Compound; Symmetry; Case; Theory; Remark; Result
zinc-blende AsGa; -; N–vacancy complex (NAs–VGa), most stable geometry for each charge state; DFT (r2SCAN); -; "transition level above valence band (-2/-3) 0.51 eV; pressure coefficient of the transition level's height above the valence band (-2/-3) 2 meV/GPa; pressure coefficient of the transition level's depth below the conduction band (-2/-3) 108 meV/GPa"
4H-CSi; -; Al–Si complex (AlSi–SiC), on the quasi-cubic site of C and the quasi-cubic site of Si, net spin 0 μB at charge +1 and 1 μB at charge 0; DD-r2SCAN; -; "transition level above valence band (+1/0) 0.79 eV; transition level below conduction band (+1/0) 2.72 eV"
HfO4Zr; Pc; Mg–vacancy complex (MgHf–VO), chemically ordered alloy, most stable configuration at every charge state; DFT (r2SCAN); not checked against measurements; "transition level above valence band (0/-1) 3.61 eV; pressure coefficient of the transition level's height above the valence band (0/-1) 1 meV/GPa; pressure coefficient of the transition level's depth below the conduction band (0/-1) 12 meV/GPa"
Zr on B's site in free-standing monolayer h-BN; -; -; hybrid DFT (HSE06); "the electrons may not be bound; such values missed their lab check"; "transition level above valence band (0/-1) 5.37 eV; transition level relative to the vacuum level (0/-1) -1.20 eV"
CuAu-ordered AlAs2Ga; P-4m2; interstitial B atom (B_i), ordered alloy; G₀W₀@r2SCAN + r2SCAN relaxation energies; "a lower state may be missing; a charge may not be stable; not converged with the cell's size; not checked against measurements"; "transition level above valence band (+1/0) 1.25 eV; transition level above valence band (0/-1) 1.38 eV"
an extra Au atom in amorphous HfO2; -; mean over cells' lowest sites; DFT (r2SCAN); "not checked against measurements; a learned potential made the glass"; "transition level above valence band (+3/+1) 0.60 eV; transition level above valence band (+1/-1) 2.49 eV"
α-Al2O3; R-3c; C on O's site, net spin 1 μB at charge +5 and 0 μB at charge +4, in a metastable form at charge +4; DFT (r2SCAN); "it has rearranged away from the named sites; one charge is never the lowest (negative U); the same atoms are lower as another defect; an unsure charge correction; one charge would lose its carrier to a band; this method missed its lab check"; "transition level above valence band (+5/+4) -0.17 eV; transition level below conduction band (+5/+4) 7.32 eV"
MgO; Fm-3m; Ni dopant on a Mg site (NiMg), μ_tot(q = 0) = 2 μB, μ_tot(q = -1) = 1 μB; DFT (r2SCAN); this method missed its lab check; "transition level above valence band (0/-1) 4.87 eV; transition level below conduction band (0/-1) 0.82 eV"
In3AlAs4; P-43m; Au on Al's site, an ordered alloy; G₀W₀@r2SCAN + r2SCAN+rVV10 relaxation energies; "spin-orbit coupling matters here, and is left out; less sure for a partly filled d or f shell; a charge may not be stable; not converged with the cell's size; not checked against measurements"; transition level above valence band (-1/-2) 0.83 eV
beta-Si3N4; P63/m; B on Si's site next to O on N's site, on the N site with 3 Si neighbours at a mean 1.73 Å, net spin 0 μB at charge 0 and 1 μB at charge -1; DD-r2SCAN; one charge is never the lowest (negative U); "transition level above valence band (0/-1) 6.15 eV; transition level below conduction band (0/-1) 0.81 eV"
wurtzite GaN; -; As–F complex (AsN–FN), net magnetization 0 μB (q = +2), 1 μB (q = +1), metastable geometry for q = +2; hybrid DFT (HSE06); one charge is never the lowest (negative U); "transition level above valence band (+2/+1) 2.44 eV; transition level below conduction band (+2/+1) 0.78 eV"
normal spinel Al2MgO4; -; interstitial P atom (P_i); G₀W₀@r2SCAN + r2SCAN relaxation energies; "a lower state may be missing; the host's gap may be too narrow; not converged with the cell's size; not checked against measurements"; transition level above valence band (0/-1) 5.94 eV
wurtzite BeO; P63mc; Fe dopant on a Be site (FeBe); DD-RSH-CAM; "less sure for a partly filled d or f shell; the host's gap may be too wide; this method missed its lab check"; "transition level above valence band (-2/-4) 11.14 eV; transition level below conduction band (-2/-4) 0.52 eV"
self-trapped holes (a peroxide at charge +2) in amorphous In-Ga-Zn oxide (In:Ga:Zn = 5:1:3); -; within a few angstroms of a valence-band-edge oxygen atom, originally with one zinc neighbor at 1.89 Å and indium neighbors at 2.07, 2.24 and 2.24 Å; hybrid DFT (HSE06); "a learned potential made the glass; not checked against measurements, and a related check on crystals missed; one site in one model"; transition level above valence band (+2/0) 0.75 eV
ferroelectric orthorhombic HfO2; -; Sc dopant on a Hf site (ScHf), μ_tot(q = 0) = 1 μB, μ_tot(q = -1) = 0 μB; DD-r2SCAN; the same atoms are lower as another defect; "transition level above valence band (0/-1) 1.17 eV; transition level below conduction band (0/-1) 5.70 eV"
2H-AlN; -; Ti–Y complex (TiAl–YAl), most stable geometry for each charge state; DD-r2SCAN; not checked against measurements; "transition level above valence band (+1/0) 3.96 eV; pressure coefficient of the transition level's height above the valence band (+1/0) 12 meV/GPa; pressure coefficient of the transition level's depth below the conduction band (+1/0) 32 meV/GPa"